First-principles data

indium titanate (In2TiO5) [Pnma] was studied in G0W0@r2SCAN, where its complexity factor of the electrons by G0W0 equals 1, its electron mass by G0W0, in the lightest direction equals 0.28 mₑ, its electron mass by G0W0, in the heaviest direction equals 0.34 mₑ, its assured complexity factor of the electrons by G0W0 equals 1 and its assured density-of-states mass of the electrons by G0W0 equals 0.29 mₑ.

Sc2Ti2O7 [Fd-3m] was studied in G0W0@r2SCAN, where its complexity factor of the electrons by G0W0 equals 0.9, its electron mass by G0W0, in the lightest direction equals 1.34 mₑ, its electron mass by G0W0, in the heaviest direction equals 1.34 mₑ, its assured complexity factor of the electrons by G0W0 equals 0.9 and its assured density-of-states mass of the electrons by G0W0 equals 1.24 mₑ.

Within G0W0@r2SCAN, SrNb2O4 [Pbcm] is found to have a complexity factor of the electrons by G0W0 of 6.6, an electron mass by G0W0, in the lightest direction of 0.73 mₑ, an electron mass by G0W0, in the heaviest direction of 0.91 mₑ, an assured complexity factor of the electrons by G0W0 of 4.5 and an assured density-of-states mass of the electrons by G0W0 of 2.14 mₑ.

AgCd2AlTe4 [I-42m] was studied in G0W0@r2SCAN, where its complexity factor of the electrons by G0W0 equals 0.9, its electron mass by G0W0, in the lightest direction equals 0.12 mₑ, its electron mass by G0W0, in the heaviest direction equals 0.13 mₑ, its assured complexity factor of the electrons by G0W0 equals 0.9 and its assured density-of-states mass of the electrons by G0W0 equals 0.12 mₑ.

Within G0W0@r2SCAN, Sr2La2MgTi3O12 [P1] is found to have a complexity factor of the electrons by G0W0 of 3.5, an electron mass by G0W0, in the lightest direction of 0.57 mₑ, an assured complexity factor of the electrons by G0W0 of 2.8 and an assured density-of-states mass of the electrons by G0W0 of 1.85 mₑ.

Within G0W0@r2SCAN, BeZnSi2P4 [I-4] is found to have a complexity factor of the electrons by G0W0 of 3.9, an electron mass by G0W0, in the lightest direction of 0.36 mₑ, an electron mass by G0W0, in the heaviest direction of 0.40 mₑ, an assured complexity factor of the electrons by G0W0 of 1.5 and an assured density-of-states mass of the electrons by G0W0 of 0.52 mₑ.

Within G0W0@r2SCAN, ordered ZnTe0.2Se0.8 [I-4m2] is found to have a complexity factor of the electrons by G0W0 of 0.9, an electron mass by G0W0, in the lightest direction of 0.14 mₑ, an electron mass by G0W0, in the heaviest direction of 0.14 mₑ, an assured complexity factor of the electrons by G0W0 of 0.9 and an assured density-of-states mass of the electrons by G0W0 of 0.14 mₑ.

In4SnTe7 [Pmn21] was studied in G0W0@r2SCAN, where its complexity factor of the electrons by G0W0 equals 1.1, its electron mass by G0W0, in the lightest direction equals 0.30 mₑ, its electron mass by G0W0, in the heaviest direction equals 1.21 mₑ, its assured complexity factor of the electrons by G0W0 equals 1.1 and its assured density-of-states mass of the electrons by G0W0 equals 0.55 mₑ.